Simulation summary

Within GGA-PBE, NbZrO4 (P-4m2) (remark: doubtful: it includes the strain energy of another functional's geometry) is found to have a formation energy of -2.86 eV/atom.
Within GFN1-xTB (tight binding), BC8 tin (-2% [001] uniaxial strain) is found to have an energy relative to the unstrained cell of 0.982 meV/atom and a uniaxial stress, positive in tension of -0.437 GPa.